the gas-phase insertion TaCl5 + GeH2 → Ta(GeH2Cl)Cl4
functional: ωB97X-D3(BJ)
remark: the bond is only partly broken in the product
Ta-Cl distance (broken bond, in the product): 2.65 Å
Ta-Cl Mayer bond order (broken bond, in the product): 0.45
Ta-Ge distance (new bond in the product): 2.61 Å
Ta-Ge Mayer bond order (new bond in the product): 0.84
Ge-Cl distance (new bond in the product): 2.26 Å
Ge-Cl Mayer bond order (new bond in the product): 0.74

the transition state of the gas-phase protolysis Ta(CH3)3Cl2 + PH3 → Ta(CH3)3(PH2)Cl + HCl, singlet path
functional: ωB97X-D3(BJ)
Ta-Cl distance (breaking bond): 2.87 Å
Ta-Cl Mayer bond order (breaking bond): 0.36
H-P distance (breaking bond): 1.86 Å
H-P Mayer bond order (breaking bond): 0.30
Ta-P distance (forming bond): 2.52 Å
Ta-P Mayer bond order (forming bond): 0.91